Simulation summary

formula, symmetry, case, experiment, method, remark, magnetic moment [μB per atom]
Pd₄MnNi₄, I4/mmm, -, -, EV93, -, 0.9
MnPt2Al, Cmmm, "+3% biaxial strain in the (010) plane, other dimensions held", -, rVV10, not the ground state, 1.1
γ-manganese(II) sulfide, P6₃mc, P = 0.5 GPa, -, GGA-PBEsol, not the ground state, 2.4
HfCrIr₆, P4/mmm, -, -, GGA-PBEsol, -, 0.1
CaCrF₆, Fm3̄m, using the CaTiF₆ cell parameters, -, SCAN, -, 0.2
BaMnBi₂O₈, C2/m, -, -, HSE, -, 0.2
K₂VCl₅Br, I4mm, -, -, HSE, -, 0.1
CrTi₂HfN₄, R3m, P = 8 GPa, -, GGA-PBEsol, -, 0.3
SmCuO₃, Pm3̄m, -, -, PBEsol+SOC, -, 1.0
PdNi₂, P3̄m1, -, -, rSCAN, -, 0.6
Ni₃Au, P6₃/mmc, -, "Ni0.75Au0.25 (alloy, Fm-3m): saturation moment per atom 0.32 μB (quenched solid solution, from saturation magnetisation extrapolated to 0 K)", HSEsol, -, 0.7
strontium iron niobate, C2/m, -, -, DFT-LDA, not the ground state, 0.1
Co₄Ni₃Cu, P2/m, -, -, PBEsol+SOC, -, 1.0
Co₂Pt₂NiAl₅, Amm2, uniaxial strain ε = -1.2% along [010], -, HSE, -, 0.3
RuCo3GeSi3, R3, -2% biaxial strain in the (0001) plane, -, AM05, doubtful: the smearing may have much effect on the result, 0.0
C15 NpOs₂, -, -, saturation moment per atom 0.13 μB (Laves), DFT-LDA, -, 0.0